First-principles data

PBEsol gives C2InV [P3m1] (uniaxially strained by -1% along [0001]) (remark: doubtful) a density of states within about 0.2 eV of the Fermi level of 0.312 states/eV per atom.
PBE predicts that Mn3Co [P4/mmm] (+1% biaxial strain in the (001) plane) (remark: doubtful) has a density of states within about 0.2 eV of the Fermi level of 0.918 states/eV per atom, a mean Fermi velocity of 2.187 10⁵ m/s, a spin polarisation near the Fermi level of 66.66 %, a largest spin moment on one atom of 2.822 μB, an energy relative to the unstrained cell of 1.702 meV/atom and a mean in-plane stress, positive in tension of 2.571 GPa.
vdW-DF gives TiMoSe2Te2 [P-6m2] a theoretical band gap of 0.00 eV.
r2SCAN gives NiCoO2 [R-3m] a volume of 9.5 Å³ per atom.
PBEsol predicts that AgIn [P-6m2] (keeping the AgAl lattice) has a density of states within about 0.2 eV of the Fermi level of 0.204 states/eV per atom and a mean Fermi velocity of 12.06 10⁵ m/s.
LDA predicts that Fe7NiPt8 [Cmmm] has a density of states within about 0.4 eV of the Fermi level of 1.007 states/eV per atom, a spin polarisation near the Fermi level of -24.11 % and a largest spin moment on one atom of 2.816 μB.
PBEsol predicts that Ba3In2O3Te3 [Imm2] has a formation energy of -1.42 eV per atom.
r2SCAN predicts that La3Tl [Pm-3m] (+2.4% biaxial strain parallel to (001)) has a density of states within about 0.2 eV of the Fermi level of 1.303 states/eV per atom, a mean Fermi velocity of 2.783 10⁵ m/s, an energy relative to the unstrained cell of 4.642 meV/atom and a mean in-plane stress, positive in tension of 1.178 GPa.
rev-vdW-DF2 predicts that TaTi [P-6m2] has a formation energy of 0.16 eV per atom.
MACE-MPA-0 (machine-learned potential) predicts that AsGaIn2Li4 [R-3m] (remark: without LO-TO splitting) has a highest zone-center phonon frequency of 320 cm⁻¹.
RPBE predicts that cubic perovskite CdCl3Cs has a bulk modulus of 24 GPa.
PBEsol gives In2Ga4P5As [Cm] a formation energy of -0.28 eV per atom.